Calculated properties

At the r²SCAN level, BaMgO2 (space group P4/nmm) shows an E_f of -2.83 eV per atom.